[r2SCAN meta-GGA] barium molybdenum selenide Ba3MoSe5 (P-62m): largest atomic moment = 1.82 μB, magnetisation = 0.00 T, size of the spin polarisation at Fermi level = 0.00 %
[r2SCAN meta-GGA] intermetallic MnAl2 (I41/amd): largest atomic moment = 3.01 μB, magnetisation = 0.78 T, size of the spin polarisation at Fermi level = 26 %, lead of parallel spins over the best other order = 8 meV per magnetic atom
[r2SCAN+U] hafnium vanadium oxide Hf2VO6 (P42/mnm) (remark: the magnetic order is undecided): largest atomic moment = 0.83 μB, magnetisation = 0.11 T, lead of parallel spins over the best other order = 0.0 meV per magnetic atom
[r2SCAN meta-GGA] Ni6Ir (C2/m): largest atomic moment = 0.86 μB, magnetisation = 0.80 T, size of the spin polarisation at Fermi level = 71 %, lead of parallel spins over the best other order = 60 meV per magnetic atom
[r2SCAN+rVV10] V2Se3 (C2/m) (remark: the magnetic order is undecided): largest atomic moment = 1.88 μB, magnetisation = 0.00 T, size of the spin polarisation at Fermi level = 0.00 %, lead of parallel spins over the best other order = -0.6 meV per magnetic atom
[r2SCAN meta-GGA] intermetallic Sm2Mn2Co15 (R-3m) (remark: 4f moments left out): largest atomic moment = 3.49 μB, magnetisation = 1.48 T, size of the spin polarisation at Fermi level = 43 %, lead of parallel spins over the best other order = 45 meV per magnetic atom; vs experiment: Sm2Mn2Co15 (phase not stated): saturation magnetisation = 1.23 T (300 K, from emu/g using estimated density, 15 kOe maximum field)
[r2SCAN meta-GGA] cesium praseodymium nitride Cs3PrN2 (P-1) (remark: 4f moments left out): largest atomic moment = 0.18 μB, magnetisation = 0.00 T, size of the spin polarisation at Fermi level = 0.00 %, lead of parallel spins over the best other order = -32 meV per magnetic atom
[r2SCAN+U+rVV10] FeRhO2(SO4) (P-1) (remark: the magnetic order is undecided): largest atomic moment = 3.80 μB, magnetisation = 0.01 T, size of the spin polarisation at Fermi level = 27 %, lead of parallel spins over the best other order = -9 meV per magnetic atom
[r2SCAN+U+rVV10] cobalt hafnium tin oxide Co2HfSnO6 (R3): largest atomic moment = 2.59 μB
[HSE06 hybrid DFT] lanthanum technetium oxide La2Tc3O9 (C2/c): largest atomic moment = 1.53 μB, magnetisation = 0.00 T, lead of parallel spins over the best other order = -244 meV per magnetic atom
[r2SCAN+U+rVV10] CsMo2Br7 (I41/amd): largest atomic moment = 2.21 μB, magnetisation = 0.00 T, lead of parallel spins over the best other order = -27 meV per magnetic atom
[r2SCAN+U] In2CrO3 (P21/c): largest atomic moment = 2.43 μB, magnetisation = 0.00 T, size of the spin polarisation at Fermi level = 0.00 %, lead of parallel spins over the best other order = -26 meV per magnetic atom
[r2SCAN meta-GGA] Ag11Mg11Fe3AlO3F39 (P1) (remark: the magnetic order is undecided): largest atomic moment = 3.74 μB, magnetisation = 0.07 T, lead of parallel spins over the best other order = -317 meV per magnetic atom
[r2SCAN meta-GGA] V3PdSb4 (Cmcm): largest atomic moment = 2.16 μB, magnetisation = 0.00 T, size of the spin polarisation at Fermi level = 0.00 %, lead of parallel spins over the best other order = -194 meV per magnetic atom
[r2SCAN+U+rVV10] cesium bismuth manganese chloride CsBiMnCl6 (P312) (remark: the magnetic order is undecided): largest atomic moment = 4.51 μB, magnetisation = 0.19 T, lead of parallel spins over the best other order = 0.0 meV per magnetic atom
[r2SCAN meta-GGA] Ni4Pd3Cu (P4mm) (remark: the magnetic order is undecided): largest atomic moment = 0.88 μB, magnetisation = 0.40 T, size of the spin polarisation at Fermi level = 62 %, lead of parallel spins over the best other order = 0.0 meV per magnetic atom
[r2SCAN meta-GGA] K2Na2VMo3O12 (P4mm): largest atomic moment = 0.37 μB, magnetisation = 0.00 T, size of the spin polarisation at Fermi level = 0.00 %, lead of parallel spins over the best other order = -5 meV per magnetic atom
[r2SCAN meta-GGA] cobalt scandium vanadium nitride CoSc2VN4 (P-1): largest atomic moment = 1.98 μB, magnetisation = 0.00 T, lead of parallel spins over the best other order = -60 meV per magnetic atom
[r2SCAN meta-GGA] strontium ruthenium oxide SrRu2O4 (I41/amd): largest atomic moment = 1.25 μB, magnetisation = 0.46 T
[GGA-PBEsol] iron cobalt boride Fe4CoB3 (I4/mcm): largest atomic moment = 1.67 μB, magnetisation = 1.25 T, size of the spin polarisation at Fermi level = 38 %, lead of parallel spins over the best other order = 26 meV per magnetic atom
[r2SCAN meta-GGA] TiCo2Pt (Fm-3m): largest atomic moment = 1.83 μB, magnetisation = 0.61 T, size of the spin polarisation at Fermi level = 26 %
[r2SCAN+rVV10] Mn2GeTaSe6 (P21/m) (remark: the magnetic order is undecided): largest atomic moment = 4.13 μB, magnetisation = 0.22 T, size of the spin polarisation at Fermi level = 18 %, lead of parallel spins over the best other order = -6 meV per magnetic atom
[r2SCAN+rVV10] RuIrTeO6 (P21/c): largest atomic moment = 0.63 μB, magnetisation = 0.00 T, size of the spin polarisation at Fermi level = 0.00 %, lead of parallel spins over the best other order = -73 meV per magnetic atom
[r2SCAN meta-GGA] GdLuY2RuBr5 (P42/nnm) (remark: the magnetic order is undecided): largest atomic moment = 7.02 μB, magnetisation = 0.00 T, lead of parallel spins over the best other order = -2 meV per magnetic atom